DFT results

Experimentally, PbS (Fm-3m) has an electron affinity of 4.6 eV (300 K).
Task: estimate the WC result for the (001) surface of galena (PbS) (space group Fm-3m) (9.0 Å film).
Answer: electron affinity 3.53 eV

Q: What does vdW-DF give for GaAlSe₃ (010) (space group Cm, #8) (5.7 Å slab)?
A: The electron affinity is 4.29 eV.

Q: What does revTPSS give for a thin (110)-oriented layer of AlAs (thickness of about 14 Å, with substitution of the outermost As by N)?
A: The electron affinity is 4.58 eV.

Task: estimate the r2SCAN meta-GGA result for the point defect Ta_W in a sheet of Cu₂WP₂Cl₂ (1 of 4 replaced) (remark: doubtful).
Answer: electron affinity 4.17 eV

Task: estimate the HSEsol result for the (100) surface of GeSc2Se2Te2 (space group Imm2) (8.4 Å film).
Answer: electron affinity 3.81 eV

Task: estimate the r2SCAN meta-GGA result for an atomically thin sheet of MoS₂.
Answer: electron affinity 4.43 eV

Q: What does DFT (PBEsol) give for a sheet of BaCaBi2S4F2?
A: The electron affinity is 4.38 eV.

Task: estimate the DFT (PBE) result for antifluorite Rb₂Se (110) (space group Fm-3m, #225) (5.7 Å slab).
Answer: electron affinity 1.59 eV

Task: estimate the HSE03 result for an atomically thin sheet of 3R-MoSSe (space group R3m, #160) (4-layer stack) (remark: doubtful: the step to a band edge, which was taken from another method's bands, may not hold here).
Answer: electron affinity 3.53 eV

Task: estimate the HSEsol result for an atomically thin sheet of ZrNCl (space group R-3m, #166) (3-layer stack).
Answer: electron affinity 4.51 eV

Task: estimate the HSE06@PBE result for ordered Cd₀.₅Hg₀.₅S (11-20) (space group R3m, #160) (8.3 Å slab).
Answer: electron affinity 4.38 eV

Task: estimate the r2SCAN meta-GGA result for a thin (110)-oriented layer of InSb (thickness t ≈ 9 Å).
Answer: electron affinity 3.84 eV

In the lab, CuI (F-43m) shows an electron affinity of 3 eV.
Task: estimate the r2SCAN+D3(BJ) result for an atomically thin sheet of anti-litharge CuI (3-layer stack).
Answer: electron affinity 2.55 eV

Q: What does DFT (PBEsol) give for a sheet of MoO2?
A: The electron affinity is 5.69 eV.

Q: What does DFT (PBEsol) give for a thin (10-10)-oriented layer of CdSe (thickness t ≈ 15 Å)?
A: The electron affinity is 4.67 eV.

Q: What does DFT-LDA give for hexagonal InGaO₃ (10-10) (space group P6₃/mmc, #194) (5.7 Å slab)?
A: The electron affinity is 5.19 eV.

Q: What does HSE06@PBE give for SrHBr (100) (space group P4/nmm, #129) (6.3 Å slab)?
A: The electron affinity is 1.28 eV.

Experiment gives SnO2 (P42/mnm) an electron affinity of 5 eV.
Q: What does PBE+D3 give for pyrite-type SnO₂ (001) (space group Pa-3, #205) (7.7 Å slab)?
A: The electron affinity is 6.89 eV.

Q: What does PBE+D3 give for the (010) surface of SnSiO4 (space group Cmmm) (9.7 Å film)?
A: The electron affinity is 6.04 eV.

Q: What does SCAN give for ZrSSe (110) (space group Imma, #74) (10.7 Å slab)?
A: The electron affinity is 5.16 eV.

Q: What does r2SCAN meta-GGA give for InGaAl₂P₄ (11-20) (space group R3m, #160) (9.8 Å slab)?
A: The electron affinity is 4.42 eV.

Q: What does DFT (PBEsol) give for the (110) surface of CaH2 (space group Fm-3m) (11.4 Å film)?
A: The electron affinity is 2.33 eV.

Q: What does DFT (PBEsol) give for an atomically thin sheet of ordered Hf₀.₅Ti₀.₅S₂ (space group P2/m, #10) (2-layer stack)?
A: The electron affinity is 5.95 eV.

Q: What does revPBE give for the (110) surface of LaTaO4 (space group C2/m) (7.7 Å film)?
A: The electron affinity is 1.70 eV.

Q: What does HSE06 hybrid DFT give for a (110) film of GaSb (about 9 Å thick, with Bi for the outermost Sb)?
A: The electron affinity is 3.44 eV.

Task: estimate the r2SCAN+rVV10 result for a sheet of GeBiSbTe4 (space group R3m) (2 layers) (remark: doubtful).
Answer: electron affinity 4.12 eV

Q: What does r2SCAN meta-GGA give for Al₅GaSb₆ (010) (space group Cm, #8) (6.6 Å slab)?
A: The electron affinity is 4.80 eV.

Q: What does DFT (PBE) give for Li₂ZnSi₃ (11-20) (space group P3m1, #156) (4.1 Å slab)?
A: The electron affinity is 3.64 eV.

As measured, HfO2 (phase not stated) has an electron affinity of 2.7 eV.
Task: estimate the HSE06@PBE result for t-HfO₂ (100) (5.3 Å slab).
Answer: electron affinity 1.63 eV

Task: estimate the HSE06@PBE result for hexagonal GeO₂ (0001) (9.6 Å slab).
Answer: electron affinity 4.35 eV

Task: estimate the LAK result for Pb₆S₅Se (10-10) (space group P-3m1, #164) (3.7 Å slab).
Answer: electron affinity 3.45 eV

Task: estimate the HSE06@PBE result for an atomically thin sheet of Zr₃Cl₂F₄.
Answer: electron affinity 2.36 eV